crystal	symmetry	functional	energy of formation [eV per atom]
tetragonal Ni2MnF6	P-421m	r2SCAN+U	-2.52